Computed values

compound & space group & method & Br NQCC (absolute value) [MHz] & highest-frequency Br NQR line [MHz] \\
\hline
In$_{4}$IBrCl$_{2}$ & P2/m & r²SCAN+rVV10 & 60.3 & 32.5 \\